Simulation summary

Calculations on Ta₂WS₅Se [Cm, No. 8] with LDA (remark: doubtful: it includes the strain energy of another functional's geometry) yield a formation energy per atom of -1.13 eV atom⁻¹.
Calculations on a 2D sheet of ThOPo [P4/nmm, No. 129] (layer count 1) with LDA (remark: doubtful: it includes the strain energy of another functional's geometry) yield a formation energy per atom of -2.61 eV atom⁻¹.